DFT results

kovdorskite (Mg2(PO4)(OH)·3H2O) was studied in r2SCAN+SOC, where its valence-band spin-splitting energy equals 0.00 meV, its spin-splitting coefficient αVB equals 0.00 eV Å, its spin-splitting energy ΔE (CB) equals 0.00 meV and its k-linear conduction-band spin-splitting coefficient equals 0.00 eV Å.